Calculated properties

Compound; System; Method; Remark; lg of the uptake rate on surface-oxidised Ru relative to that on HfO2, at 150 °C; lg of the uptake rate on surface-oxidised Ru relative to that on HfO2, at 250 °C
disordered RuO2 layer on Ru(0001), with 3.8 OH per nm² (a model of ruthenium's native oxide) versus amorphous HfO2 with 6.7 OH per nm²; "initial uptake of tetrakis(dimethylamido)hafnium after the inhibitor (dimethylamino)trimethylsilane (100 Pa; a layer with a one-molecule gap in each cell wherever it stays), precursor at 10 Pa"; transition-state theory on rev-vdW-DF2//r²SCAN+rVV10 (no better than guessing on published processes); "this method missed its lab check on sticking probabilities; first steps on ideal surfaces, not a film's selectivity; one patch of a glass that a learned potential made; this approach missed its lab check on selectivity; uptake on HfO2 is rough; uptake on oxidised Ru is rough"; -2.3; -1.5